Computed values

Calculations on the (001) surface of Au4Ag [Immm] (14.7 Å film) with EAM (force field) yield a surface energy per unit area of 1.22 J m-2.
With PET-OMat-S (machine-learned potential), we obtain for a BeP2Si(11-20) slab [R3m] (d_slab = 5.4 Å) a surface energy per unit area of 0.97 J m-2.
Calculations on the (100) surface of titanium chromium nitride Ti3Cr2N5 [C2/m] (d_slab = 8.5 Å) with PET-OMat-S (machine-learned potential) yield a surface energy per unit area of 2.24 J m-2.
Calculations on a cubic Br6Cs2Sn(111) slab (d_slab = 12.5 Å) with DFT (PBEsol) yield a surface energy per unit area of 0.06 J m-2.
With DFT-LDA, we obtain for an ordered Mg0.5Cd0.5Te(11-20) slab [P3m1] (d_slab = 6.8 Å) a surface energy per unit area of 0.38 J m-2.
Calculations on the (010) surface of aluminum niobium oxide AlNbO4 [Pbcn] (d_slab = 5.6 Å) with DFT (PBEsol) yield a surface energy per unit area of 0.81 J m-2.
With DFT-LDA, we obtain for the (001) surface of Pd3Ni intermetallic [C2/c] (d_slab = 8.8 Å) (remark: doubtful: it includes the strain energy of another functional's geometry) a surface energy per unit area of 1.91 J m-2.
With TPSS, we obtain for a rock-salt PbS(001) slab (d_slab = 17.7 Å) (remark: doubtful: it includes the strain energy of another functional's geometry) a surface energy per unit area of 0.17 J m-2.
With DFT (PBE), we obtain for the (10-10) surface of zirconium niobium nitride Zr2NbN3 [P-3m1] (d_slab = 5.6 Å) a surface energy per unit area of 2.25 J m-2.
Calculations on an AgAsO2(001) slab [C2] (d_slab = 6.3 Å) with SevenNet-l3i5+D3(BJ) (machine-learned potential) yield a surface energy per unit area of 0.49 J m-2.
With r2SCAN meta-GGA, we obtain for a CSeTa2(010) slab [Imm2] (d_slab = 6.4 Å) (remark: doubtful: it includes the strain energy of another functional's geometry) a surface energy per unit area of 1.47 J m-2.
With DFT (PBE), we obtain for an α-Ti(0001) slab (d_slab = 18.6 Å) a surface energy per unit area of 1.97 J m-2. In the lab, Ti (P63/mmc) shows a mean surface energy of 1.7 J/m².
With PET-OMat-S (machine-learned potential), we obtain for the (001) surface of magnesium zinc oxide Mg2ZnO3 [Immm] (d_slab = 17.9 Å) a surface energy per unit area of 2.01 J m-2.
Calculations on the (0001) surface of vanadium aluminum oxide VAlO3 [R-3] (d_slab = 4.5 Å) with r2SCAN meta-GGA (remark: doubtful: it includes the strain energy of another functional's geometry) yield a surface energy per unit area of 1.82 J m-2.
Calculations on the (100) surface of nickel indium antimonide Ni2InSb [Pmn21] (d_slab = 5.8 Å) with DFT-LDA (remark: doubtful: it includes the strain energy of another functional's geometry) yield a surface energy per unit area of 1.44 J m-2.
With DFT (PBE), we obtain for the (100) surface of tantalum molybdenum nitride TaMoN [P4/nmm] (d_slab = 7.7 Å) a surface energy per unit area of 3.13 J m-2.